| compound | symmetry | system | measured | theory | remark | result |
|---|---|---|---|---|---|---|
| ordered Si0.5Ge0.5 | R-3m, #166 | (11-20) surface plane, 7.9 Å layer with hydrogen surface passivation | - | PBE | - | distance between the film's outermost nuclei other than H 5.910 Å; shortest distance between two atoms other than H 2.353 Å |
| ZrGe3Si2N8 | R-3m, #166 | - | - | PBEsol | - | theoretical widest gap near the Fermi level 1.110 eV; theoretical gap between filled and empty levels 1.110 eV |
| TiTaSi2 | P-6m2, #187 | point defect Ga_{Si}, 1 of 18 replaced | - | r²SCAN | - | substitution energy 0.17 eV |
| WC-type NbN | - | (11-20) surface plane, 7.4 Å thin film | NbN (phase not stated): work function 3.92 eV | PBEsol | - | work function 4.11 eV |
| NbPdSi | Pnma, #62 | (001) surface plane, 3.7 Å thin film | - | PBEsol | - | mean distance to the nearest neighbour 2.452 Å; distance between the film's outermost nuclei 2.158 Å; shortest distance between two atoms 2.385 Å |
| InBAsP | I212121, #24 | - | - | PBE | doubtful: the gap is so narrow that the bands may be crossed or inverted | theoretical band gap 0.09 eV |
| SnSiO4 | Pmn21 | - | - | MACE-MPA-0+D3(BJ) (machine-learned potential) | - | volume 10.1 Å³ per atom |
| InAl2BP4 | P3m1, #156 | (11-20) surface plane, 9.4 Å thin film | - | PBEsol | - | surface energy 0.39 J/m² |
| AlB2-type CrB2 | - | (11-20) surface plane, 7.4 Å thin film | - | r²SCAN | - | magnetic moment 0.39 μB per atom |
| CoAu | P4/mmm, #123 | (110) surface plane, 3.9 Å thin film | - | r²SCAN | - | work function 4.88 eV |
| TiTa2Ge2Si4 | C2, #5 | - | - | PBE | - | lattice constant a 4.837 Å; lattice constant b 8.402 Å; lattice constant c 6.670 Å |
| FePt2Ni | Pmmm | - | - | RPBE | - | magnetic moment 1.07 μB per atom |
| ordered Ge1.5Si1.5N4 | P-6, #174 | point defect V_{Si}⁰, 28-atom cell, chemical potentials of the pure elements | - | revTPSS | doubtful: it includes the strain energy of another functional's geometry | formation energy 11.79 eV |
| TaMo4 | I4/m, #87 | (110) surface plane, 9.9 Å thin film | - | rev-vdW-DF2 | - | density of states within about 0.2 eV of the Fermi level 0.672 states/eV per atom |
| PaIr3 | P4/mmm | Ru substituting for Ir (site 2 of 2), under +2.4% of biaxial strain in the (001) plane, 1 in 24 | - | PBEsol | - | density of states within about 0.4 eV of the Fermi level 0.578 states/eV per atom |
| B2 FeRh | Pm-3m | (110) surface, 8.5 Å film | - | PBEsol | - | density of states within about 0.2 eV of the Fermi level 0.859 states/eV per atom; spin polarisation near the Fermi level -62.89 %; largest spin moment on one atom 3.227 μB |
| C | Fmmm, #69 | point defect N_{C}, 1 of 48 replaced | - | LDA | doubtful: it includes the strain energy of another functional's geometry | substitution energy -0.02 eV |
| VNiF | R3m, #160 | - | - | PBE | - | density of states within about 0.2 eV of the Fermi level 0.985 states/eV per atom; mean Fermi velocity 2.550 10⁵ m/s; shear modulus (Hill average) 26.05 GPa; Young's modulus (Hill average) 70.66 GPa; elastic constant C11 173.9 GPa; elastic constant C12 138.6 GPa |
| LiGaSSe | P3m1 | neutral S vacancy, 36-atom cell, from the pure elements | - | PBE+D3 | doubtful: it includes the strain energy of another functional's geometry | formation energy 2.50 eV |
| ordered W0.25Mo0.75SeTe | P3m1, #156 | - | - | PBE+D3(BJ) | - | theoretical widest gap near the Fermi level 0.374 eV; theoretical gap between filled and empty levels 0.374 eV |
| Ag3Pb | Fm-3m, #225 | - | - | PBEsol | doubtful: the cell and its end members may not have kept one structure | energy of mixing from Pb and Ag in the Im-3m structure 51.49 meV/atom |
| HfTa2C3 | Immm | - | - | PBE | - | formation energy -0.80 eV per atom |
| HfTiMo2Si4 | C2/m | (100) surface, 12.5 Å film | - | PET-OMat-S (machine-learned potential) | - | surface energy 2.04 J/m² |
| ordered In0.4Al0.6P0.8As0.2 | Cm, #8 | point defect Hf_{In}, 1 of 6 replaced | - | MACE-MPA-0 (machine-learned potential) | - | substitution energy -0.16 eV |
| SrCdSbF | P4/nmm, #129 | - | - | PBEsol | - | formation energy -1.77 eV per atom |
| CoNiSi2 | P21, #4 | - | - | PBE | - | density of states within about 0.2 eV of the Fermi level 0.422 states/eV per atom |
| ordered Sn0.5Ge0.5 | Pmna, #53 | (100) surface plane, 6.4 Å layer with hydrogen surface passivation | - | LDA | - | electron affinity 3.98 eV |
| CdTe | - | (110) surface plane, 11.4 Å thin film | - | vdW-DF | doubtful: it includes the strain energy of another functional's geometry | surface energy 0.29 J/m² |
| bcc Fe | Im-3m, #229 | (001) surface plane, 4.2 Å thin film | - | PBE | - | magnetic moment 2.81 μB per atom |
| white tin (Sn) | - | (110) surface plane, 4.1 Å thin film | - | LDA | doubtful | density of states within about 0.2 eV of the Fermi level 0.550 states/eV per atom |
| ordered Hf0.5Zr0.5O2 | P21/m, #11 | (010) surface plane, 3.6 Å thin film | - | HSE06@PBE | - | ionization energy 7.39 eV |
| InGa2Al3N6 | Cm, #8 | point defect V_{N}⁰ (site 6 of 6), 36-atom supercell | - | PBE | doubtful: the moment doesn't fit the electron count, so bands are partly filled on this k-mesh | net spin moment of the cell 0.691 μB; largest spin moment on one atom 0.042 μB |